formula & symmetry & theory & result \\
\hline
marinite Li$_{2}$CoS$_{2}$O$_{8}$ & - & r2SCAN+U & electric field gradient V$_{zz}$ at Li -0.067 ×10²¹ V/m²; Li quadrupolar asymmetry parameter η$_{Q}$ 0.41; magnitude of e²qQ/h at the Li site 0.065 MHz; max. NQR freq. (Li) 0.033 MHz; electric field gradient V$_{zz}$ at Co 8.73 ×10²¹ V/m²; Co quadrupolar asymmetry parameter η$_{Q}$ 0.75 \\
IrRuMnSi & F-43m & r²SCAN & bulk modulus K 261 GPa \\
NaLaBe2H8 & P-3 & r²SCAN & ΔE$_{hull}$ 1 meV atom⁻¹; cohesive energy 2.97 eV atom⁻¹; calculated density 2.36 g/cc \\
Ir$_{4}$Mn & I4/m & r²SCAN & Mn 3d PDOS at E$_{F}$ (states/eV/Mn atom) 0.56; Ir 5d PDOS at E$_{F}$ (states/eV/Ir atom) 0.75 \\
La2CuAg & Pmc21 & r²SCAN & width of the energy range where the principal components of Re ε differ in sign 0.00 eV; average interband ε₂ between 800 and 2500 nm 48 \\
Tl2Rh2SnS6 & P-31m & r²SCAN & cell volume per atom 23.4 Å³ per atom \\
Sn$_{3}$InIr$_{4}$Sr$_{2}$ & P-4m2 & r²SCAN & real part of the dielectric constant at a wavelength of 633 nm -3.7; imaginary relative permittivity (2nk) at 633 nm 17 \\
ScLa$_{2}$Tl$_{3}$S$_{6}$ & C2/m & r2SCAN+rVV10 shifted to the HSE06 gap & n(0) 2.62; clamped-ion dielectric permittivity ε(∞) 6.85; index of refraction at 589 nm 2.83; long-wavelength Δn 0.059; double refraction for 589 nm light 0.091; direct-transition absorption onset at α = 1 × 10⁴ cm⁻¹ 2.93 eV \\
Au$_{5}$Ag$_{7}$ & C2/m & r²SCAN & average interband ε₂ between 800 and 2500 nm 25 \\
CuYSe$_{2}$ & P2$_{1}$/c & HSE06 & calculated band gap 1.79 eV \\
UTm$_{2}$Cs$_{2}$Se$_{6}$ & C2/m & r2SCAN+rVV10 & enthalpy of formation -1.90 eV atom⁻¹ \\
CsCl-type TlCa & - & r²SCAN & mean Bader basin volume V$_{Bader}$ of Ca 15.7 Å^3; mean Bader basin volume V$_{Bader}$ of Tl 41.7 Å^3 \\
RbS2 & I-42d & r2SCAN+rVV10 & Rb 4p PDOS per atom integrated over occupied states 6.0; mean energy of the filled rubidium 4p states measured from the valence band edge -10.45 eV; S 3p PDOS per atom integrated over occupied states 4.5; mean energy of the filled sulfur 3p states measured from the valence band edge -2.72 eV \\
TlEuCl3 & Cmcm & r2SCAN+rVV10 & effective valence band density of states (300 K) 2.8e+21 per cm³; energy separation to the next valence band of the same spin 0.00 eV \\
SnRhNiHf & F-43m & r²SCAN & σ$_{abs}$/V for a small spherical nanoparticle in water at λ = 400–700 nm 12 μm²/μm³; σ$_{abs}$/V for a small spherical nanoparticle in water at λ = 700–1350 nm 7.0 μm²/μm³ \\
Rb2B2P2O9 & P-1 & r²SCAN & ΔE$_{hull}$ 0.0 meV atom⁻¹; cohesive energy 5.59 eV atom⁻¹; calculated density 3.39 g/cc \\